Simulation summary

[r2SCAN+rVV10] wurtzite lithium bromide: energy of the rocksalt phase relative to this phase = -13 meV atom⁻¹